First-principles data

compound  space group  system  functional  remark  result
amorphous In-Ga-Zn-O (In:Ga:Zn = 3:2:1)  -  O atom (neighbours Ga at 1.90 Å (which has 3 O), Ga at 1.90 Å (4 O), In at 2.18 Å (5 O), In at 2.53 Å (6 O); 3.23 Å from the defect) at an O vacancy holding one H (charge 0; as H on metal; the missing O was bonded to 1 Ga and 3 Zn; nearest metals Zn at 1.7 Å, Ga at 1.8 Å, Zn at 2.0 Å, In at 3.2 Å and Ga at 3.5 Å)  DFT (r2SCAN)  not checked against measurements; a learned potential made the glass; this form is never the stable one in HSE06  ¹⁷O isotropic hyperfine coupling constant -35.4 MHz; smallest-magnitude ¹⁷O A-tensor principal component -22.8 MHz; intermediate-magnitude ¹⁷O A-tensor principal component -22.8 MHz; oxygen-17 principal hyperfine parameter A of largest magnitude -60.6 MHz
Ir(111) with adsorbed CH2C(CH)O  -  -  RPBE//rev-vdW-DF2  the same calculation in rev-vdW-DF2 missed its lab check  E_form (ref. CH4(g), H2O(g), H2(g)) 4.44 eV
isolated system of one neutral fluorine atom and one neutral tellurium atom  -  lowest electronic state found, relative to the separate atoms  scalar-relativistic LDA  not checked against measurements  two-body interaction energy at 0.2 Å separation 8532.1 eV; two-body interaction energy at 0.25 Å separation 5249.7 eV; two-body interaction energy at 0.3 Å separation 3457.0 eV; two-body interaction energy at 0.35 Å separation 2406.6 eV; two-body interaction energy at 0.4 Å separation 1726.7 eV; two-body interaction energy at 0.45 Å separation 1251.4 eV
vitreous HfO2  -  reaction Hf-O + HBr → Hf-Br + H-O of one molecule with one Hf-O bond, at one 2.17 Å bond picked for a low transition state, with the attacked Hf bonded to 7 O, and the leaving O to 4 Hf at angles of 101°, 106° and 130° to the bond, in the product  r2SCAN+rVV10  a learned potential made the glass; other bonds change too; the molecule splits at another bond first; the attacked bond doesn't fully break  Bader atomic charge Q of the attacked hafnium centre 2.64 e; Bader charge of the leaving oxygen -1.34 e; QTAIM charge of the molecule's Br atom -0.65 e; q_Bader(transferred H) 0.63 e
zinc-blende GeSi  -  interstitial carbon  hybrid DFT (HSE06)  -  shortest C–Si bond length, q = +1 1.82 angstrom; shortest C–Si bond length, q = 0 1.77 angstrom; shortest C–Si bond length, q = -1 1.77 angstrom
amorphous InGaZnO4  -  In atom (neighbours O at 2.04, 2.08, 2.14, 2.15 and 2.31 Å; nearest metal Ga at 2.97 Å; 2.53 Å from the defect) at an O vacancy holding two H (charge +1; as two H on metals; the missing O was bonded to 2 In, 1 Ga and 1 Zn; nearest metals Ga at 2.1 Å, In at 2.2 Å, Zn at 2.3 Å, In at 2.5 Å and Zn at 3.2 Å)  LAK on r2SCAN geometries  a learned potential made the glass; the structure isn't a minimum in HSE06; the isotropic part lacks core polarization; this form is never the stable one in HSE06  A_iso(¹¹⁵In) -54.4 MHz; principal hyperfine parameter A_ii of ¹¹⁵In (smallest in magnitude) -52.7 MHz; A_mid(¹¹⁵In) (hyperfine principal value of intermediate magnitude) -53.6 MHz; principal hyperfine parameter A_ii of ¹¹⁵In (largest in magnitude) -56.9 MHz
the reaction SiCl2N(CH3)2* → N(CH3)2* + SiCl2* on Si-terminated PtSi(011) (axes b < a < c)  -  -  rev-vdW-DF2  not checked against measurements  surface reaction energy ΔE, each adsorbate in its own cell 0.09 eV
amorphous ternary oxide containing gallium and zinc in a mole ratio of 1 to 5  -  Ga atom (neighbours O at 1.82, 1.84 and 1.84 Å; nearest metal Zn at 2.88 Å; 1.71 Å from the defect) with the most spin in its sphere at an O vacancy (charge +1; the missing O was bonded to 1 Ga and 3 Zn; nearest metals Ga at 1.7 Å, Zn at 1.9 Å, Zn at 2.2 Å, Zn at 2.7 Å and Zn at 3.3 Å)  HSE06 on r2SCAN geometries  a learned potential made the glass; the structure isn't a minimum in HSE06; this form is never the stable one in HSE06  site-projected s spin magnetisation (PAW sphere) 0.028 electrons; p-electron spin moment of the atom within its PAW sphere 0.063 electrons; local d spin magnetization in the PAW sphere 0.019 electrons
hexagonal SiC  P6_3mc, hexagonal  one S atom replacing C at a (6,2) stacking fault (double Shockley type) on the (0001) plane, 4H polytype, Zhdanov numbers counted towards the Si face, charge 0  HSE06 on r2SCAN geometries (VASP)  not checked against measurements; the charge may not stay on the guest; a lower structure may be missing  E_seg (site nearest the SF plane vs. bulk h site, negative = bound) -0.887 eV
surface reaction Al(CH3)2* + RhF6* ⟶ Al(CH3)2F* + RhF5* on the Al/Rh-terminated RhAl(110) slab  -  -  harmonic transition-state theory on rev-vdW-DF2  this method missed its lab check on barriers; only an estimate, as no saddle converged  common logarithm of the rate constant of the back reaction in s⁻¹ per site, at 300 °C and unit coverages -23.5
cubic Cu  Fm-3m, cubic  A-type step on the (111) surface, unreconstructed, one layer high, from the vicinal (557) surface with terraces 12.4 Å wide  LDA on rescaled PBEsol geometries  the same calculation in r2SCAN+rVV10 missed its lab check  step formation energy E_step per unit cell along the step 334 meV; step energy per unit length 133.9 meV/Å
(0001)-oriented LaF3 surface  -  reaction La* + F* + iPrOH(g) → La(OiPr)* + HF(g) at a top La atom (originally bonded to 9 F), 1.33 nm² cell  RPBE//r2SCAN+rVV10  not checked against measurements  ligand-uptake reaction energy 1.00 eV
C54 TiSi2(001) / 4 atomic planes of rock-salt TiN(001) / C54 TiSi2(001) junction  -  listed from the bottom up, matched at 5:12:5 surface cells, strained by up to 3.9%, each crystal's close-packed rows turned from the last one's by 15° then 15°, with a the shortest axis and c the longest  DFT (r2SCAN)  an idealized interface  interfacial separation between TiN and the underlying TiSi2 2.48 angstrom; d_min(Si-N) between the bottom TiSi2 and the TiN 2.88 angstrom; d_min(Si-Ti) between the bottom TiSi2 and the TiN 2.60 angstrom; d_min(Ti-N) between the bottom TiSi2 and the TiN 2.11 angstrom; shortest Ti-Ti distance (between the lower TiSi2 and the TiN) 2.73 Å
gas-phase reaction RuH2(PF3)4 → Ru(PF3)4 + H2  -  -  a collision-limit estimate on CCSD(T)//PBE0-D3(BJ) with Lindemann falloff  not checked against measurements  log10 of an upper bound on the rate constant in s⁻¹ at 300 °C, in 100 Pa of N2 1.6
interfacial P in the Rh(111)/SiO2(0001) coincidence interface (crystalline SiO2, α-quartz structure, O-terminated)  -  one solute atom per 0.81 nm², matched at 13:4 surface cells, rotated by 13.9°, SiO2 strained by -1.5% and -1.5%  RPBE  not checked against measurements; an idealized interface, with no sites tried inside the SiO2; a lower, rearranged form isn't counted  lowest segregation energy, referenced to a substitutional site in bulk Rh (negative values favour segregation) -1.38 eV
antipolar orthorhombic (Pbca) ZrO2 with La on 6.25% of the cation sites and compensating vacancies on 1.56% of the O sites, with the dopants filling adjacent cation planes in turn, normal to the polar phase's b axis  -  stress-free, Zr30La2O63 cell  r2SCAN+rVV10  -  effective coordination number of lanthanum 6.8; average first-shell bond length of La 2.409 angstrom; effective coordination number of zirconium 6.7; average first-shell bond length of Zr 2.147 angstrom; effective coordination number of oxygen 3.3; average first-shell bond length of O 2.151 angstrom
Al(N(CH3)2)2F adsorbed on Al-terminated Al3Ta(110)  -  -  rev-vdW-DF2  -  intra-adsorbate Al–F bond length 1.85 angstrom
SiH4* + I* -> SiH3* + HI* step on the Si-terminated TaSi2(10-12) slab  -  -  optB88-vdW//rev-vdW-DF2  the same calculation in rev-vdW-DF2 missed its lab check; the surface itself rearranges; the barrier may be far too high, as the path may not begin at the reactant's lowest pose  ΔE‡ from the separately adsorbed reactants 1.56 eV
cubic LiMgPdSb  F-43m, cubic  r2SCAN structure  DFT (r2SCAN)  the lattice has imaginary phonons at 295 K in one or more functionals  v_F (Fermi-surface average) 6.32 ×10⁵ m/s
elementary step CCHCHCHCHC* + O* → CCHCHCCHC* + OH* on Ru(10-11)  -  -  harmonic transition-state theory on optB88-vdW//rev-vdW-DF2  the same calculation in rev-vdW-DF2 missed its lab check on barriers  log10 of the forward rate constant in s⁻¹ at 200 °C, per site at unit coverages -0.8; log10 of the forward rate constant in s⁻¹ at 300 °C, per site at unit coverages 1.7; log10 of the forward rate constant in s⁻¹ at 400 °C, per site at unit coverages 3.5; common logarithm of the rate constant of the back reaction in s⁻¹ per site, at 300 °C and unit coverages 2.4
WCl6 adsorbed on β-Si3N4(0001) with 6.0 NH2 and 6.0 NH per nm²  -  coverage 0.67 per nm², intact  r2SCAN+rVV10  the gap nearly closes, so it's sensitive to the cell and method  surface preparation energy (distortion to the adsorption geometry) 0.09 eV; E_def(adsorbate) 0.04 eV; adsorbate-surface interaction energy E_int at the adsorbed geometry -0.91 eV; non-local dispersion part of the adsorption energy -0.33 eV
O vacancy near the interface of orthorhombic Hf0.5Zr0.5O2(100) on amorphous Al2O3  -  0.7 Å into the amorphous Al2O3 from interface 1, total charge +2, reaction: H in the O vacancy + H on a nearby anion → the vacancy + H2  HISS  one path at one site in one model; not checked against measurements  reverse activation energy 0.26 eV
elementary step AlH(CH3)2I* + TiI3* → Ti(CH3)I3* + AlH(CH3)I* on the Al-terminated (110) surface of γ-TiAl  -  -  harmonic transition-state theory on rev-vdW-DF2  this method missed its lab check on barriers; only an estimate, as no saddle converged  common logarithm of the rate constant of the back reaction in s⁻¹ per site, at 300 °C and unit coverages 9.8
the gas-phase protolysis AlH(CH3)2 + CH3OH → AlH(CH3O)(CH3) + CH4  -  -  transition-state theory with Eckart tunneling on r2SCAN-D4//ωB97X-D3(BJ)  the same calculation in ωB97M-V missed its lab check on rates; overstated, as the saddle lies below the reactants  log10 rate constant (cm3 molecule-1 s-1, 100 °C, high-P limit) -9.7; log10 rate constant (cm3 molecule-1 s-1, 200 °C, high-P limit) -10.4; log10 rate constant (cm3 molecule-1 s-1, 300 °C, high-P limit) -11.0; log10 rate constant (cm3 molecule-1 s-1, 400 °C, high-P limit) -11.4
hydroxylated hexagonal La2O3(0001) surface with 10.0 OH/nm²  -  reaction O-H* + Ta(NtBu)(NEt2)3 → O-Ta(NtBu)(NEt2)2* + HNEt2 (first ligand exchange), 1.20 nm² cell  rev-vdW-DF2//r2SCAN+rVV10  r2SCAN+rVV10 missed its lab check on barriers; crowded by its periodic images; includes a rearrangement after desorption  energetic span δE, max(E_j − E_i) with state j after state i, desorption included 0.25 eV
dehydrated amorphous SiO2 with strained, exposed Si sites and 1.4 free OH/nm²  -  N atom (bonded to 2 C and Si, and to Si of the surface) of intact adsorbed SiH3(NiPr2), coverage 0.69 per nm²  PBEsol ΔSCF on r2SCAN+rVV10 geometries  its lab check passed, but had no case like this; one small patch, and a learned potential made the glass; the surface is metastable, as it has a lower form; at best metastable, as a reacted form is lower  N 1s core-electron binding energy (CEBE) from the adsorbate-free substrate's vacuum level on a scale anchored to one measured line 405.78 eV
O-vacancy defect in a-In-Ga-Zn-O of metal composition In:Ga:Zn = 10:1:1 (atomic)  -  mean over sites, Fermi level at the conduction band minimum, against ½O2  DD-PBE0  a learned potential made the glass; not checked against measurements  formation energy of the defect in the +2 charge state 2.79 eV
the reaction W((CH3)3CN)2* + O* → W(CH3C(CH2)(CH3)N)((CH3)3CN)* + OH* on W(110)  -  -  rev-vdW-DF2  this method puts whole depositions too far uphill; a ligand is bound by another atom than usual  surface reaction energy ΔE, each adsorbate in its own cell 0.53 eV
anatase cell of 8 TiO2 units with 1 of its titanium atoms replaced by tellurium  -  stress-free, space group P-42m, the ideal anatase cell's axes a ≤ b  DFT (LDA)  not checked against measurements  lattice parameter a 3.789 angstrom; b-axis lattice constant 3.789 angstrom; cell length c 9.654 angstrom; formula unit volume V_fu 34.64 Å³
bare (100)-oriented silicon surface with asymmetric dimers in a primitive (2×2) pattern  -  Si atom (in C2H6ClSi; bonded to 2 C and Cl, and to Si of the surface) of reacted SiMe2Cl2 (split into C2H6ClSi (on Si) and Cl (on Si)), coverage 0.85 per nm²  HSE06 ΔSCF on r2SCAN+rVV10 geometries  its lab check passed, but had no case like this; other products may be lower  Si 2p3/2 core-electron binding energy (CEBE) from the adsorbate-free substrate's vacuum level on a scale anchored to one measured line 105.82 eV; ΔBE(Si 2p3/2) vs. the substrate peak 1.53 eV
NH2 adsorbed on Mo(110) precovered with 1.7 C6H6 per nm²  -  1.75 nm² cell  r2SCAN+rVV10//rev-vdW-DF2  the same calculation in rev-vdW-DF2 missed its lab check on clean surfaces  energy of formation from NH3(g) and H2(g) -1.22 eV
bare NiSi(010), in the setting Pnma, whose b is the shortest axis  -  intact adsorbed MeSH, coverage 0.89 per nm²  r2SCAN on r2SCAN+rVV10 geometries  the thin slab distorts; the surface is metastable, as it has a lower form; at best metastable, as a reacted form is lower  Φ (with adsorbate) 3.95 eV